Calculated properties

Within DFT-PBEsol, tetragonal beryllium zinc cadmium selenide BeZnCd2Se4 (P-42m) is found to have a CBM effective mass of 0.11 m_0.
Within DFT-PBEsol, BaLaCd2Sn2 (P-3m1) (on the lattice of BaLaAu2Sn2) is found to have an avg. NN distance r_NN of 2.996 Å and an average distance from the Cd site to its 3 nearest neighbors of 2.806 Å.
Within r²SCAN0, tetragonal PdO (P42/mmc) (+2% uniaxial strain along [001]) is found to have an elastic strain energy of 4.314 meV per atom and a uniaxial stress (tension positive) of 5.429 GPa.
In4GaAs4Sb (I-4m2) (-0.75% biaxial strain in the (001) plane) was studied in DFT-PBEsol, where its elastic strain energy equals 0.749 meV per atom and its ⟨σ_∥⟩ (tension positive) equals -0.571 GPa.
orthorhombic titanium platinum lead silicide Ti4Pt4Pb3Si (Pmm2) was studied in DFT-PBEsol, where its v_t (polycrystal) equals 2.133 km/s and its Θ_D (elastic) equals 265.1 K.
Within DFT-PBEsol, AuMg3Zn2 (Amm2) is found to have a bulk modulus K of 68 GPa.
Within DFT (LDA), rhombohedral lead silicide Pb2Si3 (R-3m) is found to have a near-Fermi-level density of states (DOS, window half-width ≈ 0.2 eV) of 0.094 states/eV per atom, a G_VRH of 37.41 GPa, an aggregate Young's modulus Y (VRH) of 93.05 GPa, an elastic stiffness c11 of 115.8 GPa, an elastic stiffness c12 of 38.63 GPa and an elastic stiffness c13 of 27.37 GPa.
Within PBEsol+DMFT, K2RuO2Cl4 (I4/mmm) is found to have a maximum dynamically screened moment of a d shell in the paramagnetic state of 0.115 μ_B and a largest instantaneous d-electron local moment of 1.534 μ_B.